Calculated properties

Formula & Space group & Functional & Result \\
\hline
monoclinic RhSc$_8$Zn$_2$ & C2/m & r²SCAN & principal component of the electric field gradient at the rhodium site -8.92 ×10²¹ V/m²; Rh-site field-gradient asymmetry parameter 0.36; principal component of the electric field gradient at the zinc site -3.97 ×10²¹ V/m²; Zn-site field-gradient asymmetry parameter 0.37; modulus of the zinc nuclear quadrupole coupling e²Qq/h 11.7 MHz; position of the highest-frequency peak in the zinc NQR spectrum 3.42 MHz \\
Sc2Ni3PtSi4 & P-4m2 & r²SCAN & scandium 3d density of states at the Fermi energy per eV per scandium atom 0.60; nickel 3d density of states at the Fermi energy per eV per nickel atom 0.30; platinum 5d density of states at the Fermi energy per eV per platinum atom 0.26; silicon 3p density of states at the Fermi energy per eV per silicon atom 0.24 \\
spinel CdCr2S4 & Fd-3m & r²SCAN & Cd 4d orbital occupancy per atom 10; centroid of the occupied Cd 4d PDOS (E$_{VBM}$ = 0) -8.06 eV; Cr 3d orbital occupancy per atom 4.6; centroid of the occupied Cr 3d PDOS (E$_{VBM}$ = 0) -1.95 eV; S 3p orbital occupancy per atom 4.8; centroid of the occupied S 3p PDOS (E$_{VBM}$ = 0) -2.72 eV \\
hexagonal As$_3$Ba$_5$H & P6$_3$/mcm & r²SCAN+rVV10 & hole eff. mass (ab plane) 0.44 mₑ; hole mass parallel to the c-axis 0.20 mₑ \\
tetragonal AlCu$_2$ & I4/mmm & r²SCAN & Cu–Cu nearest-neighbor distance 2.52 angstrom; shortest Cu–Al bond length 2.53 angstrom \\
tetragonal BaGe$_2$Te$_4$ & I4/m & r²SCAN+rVV10 & color coordinate L* 66; redness (a*) -3; yellowness (b*) -3; CIELAB chroma 5 \\
orthorhombic Cu$_2$FeS$_4$Si & Pmn2$_1$ & r²SCAN & elastic stiffness constant C$_{44}$ 29.2 GPa; elastic stiffness constant C$_{55}$ 28.4 GPa; elastic stiffness constant C$_{66}$ 29.9 GPa \\
ScZrCSe & P-3m1 & r²SCAN & shortest Sc–C bond length 2.34 angstrom; shortest Zr–C bond length 2.35 angstrom; shortest Zr–Se bond length 2.78 angstrom \\
tetragonal La$_2$MgSn$_2$ & P4/mbm & r²SCAN & Bader volume averaged over La sites 26.6 Å³; Bader volume averaged over Mg sites 17.2 Å³; Bader volume averaged over Sn sites 40.7 Å³ \\
tetragonal Nb$_2$Ni$_2$Rh & P4/mbm & r²SCAN & absorptive part ε$_2$ of the interband dielectric function averaged from 800 to 2500 nm 40 \\
orthorhombic Al$_3$Au$_5$Sr & Cmcm & r²SCAN & strontium 4d density of states at the Fermi energy per eV per strontium atom 0.42; gold 5d density of states at the Fermi energy per eV per gold atom 0.086; aluminum 3p density of states at the Fermi energy per eV per aluminum atom 0.48 \\
tetragonal Nb$_4$RhV$_3$ & P4/mmm & r²SCAN & Bader volume averaged over Nb sites 16.7 Å³; Bader volume averaged over V sites 12.8 Å³; Bader volume averaged over Rh sites 20.2 Å³ \\